Calculated properties

Calculations on BiInO3 (No. 194) with evGW0@PBEsol yield a calculated bandgap of 1.9 eV. With HSE06 hybrid DFT, we obtain for ordered ZnInAsSe0.5S0.5 (No. 6) (1:1 superlattice) a calculated bandgap of 0.9 eV. Calculations on a freestanding sheet of BSe with HISS yield a calculated bandgap of 3.9 eV. Calculations on MnNi2Ta (No. 139) with MS-B86bl yield a calculated bandgap of 0.0 eV. Calculations on TiIrRh (P2/c) (2 + 2 superlattice) with HSE06 hybrid DFT yield a calculated bandgap of 0.0 eV. Calculations on CaRhSi (P4/nmm) with rVV10 yield a calculated bandgap of 0.0 eV. Calculations on wurtzite-derived Mg2N3Sb (No. 36) with revTPSS yield a calculated bandgap of 1.5 eV. With HSE06 hybrid DFT, we obtain for Mg2TiVIr2Zn2 (P-4m2) (1 + 1 superlattice) a calculated bandgap of 0.0 eV. Calculations on wolframite-type InVO4 (P2/c) with r2SCAN meta-GGA yield a calculated bandgap of 2.0 eV. With r²SCAN0, we obtain for ordered Ba2SbAs0.5P0.5Sn (No. 6) (1:1 superlattice) a calculated bandgap of 1.0 eV. Calculations on PRuSe (No. 14) with HSE06 hybrid DFT yield a calculated bandgap of 0.9 eV. With HSE06 hybrid DFT, we obtain for C2CuK (No. 123) a calculated bandgap of 3.0 eV. With CAM-B3LYP, we obtain for AgLiP2 (No. 9) (remark: doubtful: the step to a band edge, which was taken from another method's bands, may not hold here) a calculated bandgap of 3.0 eV. With DFT-LDA, we obtain for BPd2 (No. 140) a calculated bandgap of 0.0 eV. With GW (G0W0@r²SCAN), we obtain for ordered InBr0.5Cl0.5 (No. 59) (2:2 superlattice) a calculated bandgap of 2.1 eV. With HSE06 hybrid DFT, we obtain for Al2AsBiH2Rb2 (No. 6) (3:3 superlattice) a calculated bandgap of 1.8 eV.